BaSrTi2Si2O10 [Pc], (010) surface by DFT (r2SCAN) → specific surface energy 1.0 J m⁻²
Sc5Te4Se4(01-12) surface [R3m] by r²SCAN+rVV10 → specific surface energy 0.5 J m⁻²